DFT results

formula, space group, functional, result
C9H13CuN4S4, "P-1, No. 2", r2SCAN+rVV10, nearest-neighbour bond length d(C–H) 1.08 Å; nearest-neighbour bond length d(C–N) 1.29 Å; nearest-neighbour bond length d(C–S) 1.73 Å; nearest-neighbour bond length d(Cu–N) 1.89 Å
C5H6N2O4, "C2/c, No. 15", r2SCAN+rVV10, nearest-neighbour bond length d(C–H) 1.08 Å; nearest-neighbour bond length d(O–N) 1.22 Å; first-neighbor distance r(C–C) 1.47 Å
TaTe3, "Cmcm, No. 63", r2SCAN+rVV10, nearest-neighbour bond length d(Ta–Te) 2.79 Å
K3AgPu2Se6, C2/m, r2SCAN+rVV10, nearest-neighbour bond length d(Pu–Se) 2.83 Å; nearest-neighbour bond length d(Ag–Se) 2.91 Å; nearest-neighbour bond length d(K–Se) 3.23 Å
PbCd4O5, "I4/m, No. 87", r2SCAN meta-GGA, nearest-neighbour bond length d(Cd–O) 2.26 Å; nearest-neighbour bond length d(Pb–O) 2.44 Å
SrHgPb, "P63mc, No. 186", r2SCAN meta-GGA, nearest-neighbour bond length d(Hg–Pb) 3.01 Å; nearest-neighbour bond length d(Sr–Hg) 3.33 Å
C16H16N4OS, "P-1, No. 2", r2SCAN+rVV10, nearest-neighbour bond length d(H–N) 1.01 Å; nearest-neighbour bond length d(C–H) 1.08 Å; nearest-neighbour bond length d(C–N) 1.29 Å; nearest-neighbour bond length d(C–O) 1.36 Å; first-neighbor distance r(C–C) 1.38 Å; nearest-neighbour bond length d(C–S) 1.68 Å
Mg4Pd, "I41/a, No. 88", r2SCAN meta-GGA, nearest-neighbour bond length d(Mg–Pd) 2.67 Å
ScI2Br, "Immm, No. 71", r2SCAN+rVV10, nearest-neighbour bond length d(Sc–Br) 2.64 Å; nearest-neighbour bond length d(Sc–I) 2.88 Å
FeAsSe, "P21, No. 4", r2SCAN meta-GGA, nearest-neighbour bond length d(Fe–As) 2.29 Å; nearest-neighbour bond length d(Fe–Se) 2.29 Å
CaLaPd10, "Pmmm, No. 47", r2SCAN meta-GGA, first-neighbor distance r(Pd–Pd) 2.66 Å; nearest-neighbour bond length d(Ca–Pd) 3.06 Å; nearest-neighbour bond length d(La–Pd) 3.08 Å
Mg3Rh3Ge, R-3m, r2SCAN meta-GGA, nearest-neighbour bond length d(Mg–Rh) 2.60 Å; nearest-neighbour bond length d(Rh–Ge) 2.60 Å
Na3TaS4, Fdd2, r2SCAN meta-GGA, nearest-neighbour bond length d(Ta–S) 2.26 Å; nearest-neighbour bond length d(Na–S) 2.81 Å
LaAgAl, "P-62m, No. 189", r2SCAN meta-GGA, nearest-neighbour bond length d(Ag–Al) 2.77 Å; nearest-neighbour bond length d(La–Ag) 3.14 Å
FeI2Cl2, Cmmm, r2SCAN+U+rVV10, nearest-neighbour bond length d(Fe–Cl) 2.34 Å; nearest-neighbour bond length d(Fe–I) 2.91 Å
C12H26Br2N2O2, "P-1, No. 2", r2SCAN+rVV10, nearest-neighbour bond length d(H–O) 0.98 Å; nearest-neighbour bond length d(H–N) 1.03 Å; nearest-neighbour bond length d(C–H) 1.09 Å; nearest-neighbour bond length d(H–Br) 2.22 Å
Fe5As, C2/m, r2SCAN meta-GGA, first-neighbor distance r(Fe–Fe) 2.48 Å; nearest-neighbour bond length d(Fe–As) 2.54 Å
Ca3Rh2H, "C2/c, No. 15", r2SCAN meta-GGA, nearest-neighbour bond length d(Rh–H) 1.80 Å; nearest-neighbour bond length d(Ca–H) 2.49 Å
La2Pd2In, "Immm, No. 71", r2SCAN meta-GGA, first-neighbor distance r(Pd–Pd) 2.75 Å; nearest-neighbour bond length d(Pd–In) 2.87 Å; nearest-neighbour bond length d(La–Pd) 3.04 Å
SeOF2, Pca21, r2SCAN+rVV10, nearest-neighbour bond length d(Se–O) 1.62 Å; nearest-neighbour bond length d(Se–F) 1.73 Å
Y2Ni4RhSi3, P-4m2, r2SCAN meta-GGA, nearest-neighbour bond length d(Ni–Si) 2.27 Å; nearest-neighbour bond length d(Ni–Rh) 2.41 Å; nearest-neighbour bond length d(Y–Ni) 2.95 Å
TcAlSi, P4/nmm, r2SCAN meta-GGA, nearest-neighbour bond length d(Tc–Si) 2.52 Å; nearest-neighbour bond length d(Al–Si) 2.62 Å
HgInAlSe4, "I-4, No. 82", r2SCAN+rVV10, nearest-neighbour bond length d(Al–Se) 2.40 Å; nearest-neighbour bond length d(In–Se) 2.60 Å; nearest-neighbour bond length d(Hg–Se) 2.66 Å
Sn2SbSe6, "C2/m, No. 12", r2SCAN+rVV10, nearest-neighbour bond length d(Sn–Se) 2.71 Å; nearest-neighbour bond length d(Sb–Se) 2.76 Å
K2NiPuO6, "I4/mmm, No. 139", r2SCAN+U, nearest-neighbour bond length d(Ni–O) 1.90 Å; nearest-neighbour bond length d(Pu–O) 1.90 Å; nearest-neighbour bond length d(K–O) 2.80 Å
SrTiTeO6, "P-31c, No. 163", r2SCAN meta-GGA, nearest-neighbour bond length d(Te–O) 1.93 Å; nearest-neighbour bond length d(Ti–O) 1.97 Å; nearest-neighbour bond length d(Sr–O) 2.55 Å
HfZr3Ru4, "R-3m, No. 166", r2SCAN meta-GGA, nearest-neighbour bond length d(Zr–Ru) 2.80 Å; nearest-neighbour bond length d(Hf–Ru) 2.81 Å
Sc2PuS4, "Cmcm, No. 63", r2SCAN meta-GGA, nearest-neighbour bond length d(Sc–S) 2.53 Å; nearest-neighbour bond length d(Pu–S) 2.81 Å
Nd6IrBr10, "P-1, No. 2", r2SCAN+rVV10, nearest-neighbour bond length d(Nd–Ir) 2.73 Å; nearest-neighbour bond length d(Nd–Br) 2.88 Å
CrAu3, "Pm-3m, No. 221", r2SCAN meta-GGA, nearest-neighbour bond length d(Cr–Au) 2.89 Å
ZnMn2Cl6, "C2/c, No. 15", r2SCAN+U+rVV10, nearest-neighbour bond length d(Zn–Cl) 2.26 Å; nearest-neighbour bond length d(Mn–Cl) 2.38 Å
Sc4Zr2Sn3C3, "C2/c, No. 15", r2SCAN meta-GGA, nearest-neighbour bond length d(Zr–C) 2.26 Å; nearest-neighbour bond length d(Sc–C) 2.31 Å; nearest-neighbour bond length d(Sc–Sn) 3.13 Å